First-principles data

r²SCAN predicts that NbTcB (space group P-62m) has a D_calc of 8.99 g cm⁻³, a decomposition energy (negative if stable) of 19 meV per atom, an E_coh of 6.91 eV atom⁻¹ and a density of states at the Fermi level of 0.53 per eV per atom.